1. Co(Me-amd)2 adsorbed on Si-terminated CoSi2(111) precovered with 2.0 Me-amd per nm², 1.49 nm² cell, Me-amd: N,N'-dimethylacetamidinate: rev-vdW-DF2 (remark: the layer rearranges into a higher form than its reference, and a lower one may exist) shortest bond from adsorbate Co to surface Si 2.22 Å, shortest bond from adsorbate Co to surface Co 2.54 Å, shortest bond from adsorbate N to surface Si 1.89 Å, longest C-N bond length within the adsorbate 1.45 Å, C-C bond length within the adsorbate 1.51 Å, longest Co-N bond length within the adsorbate 2.01 Å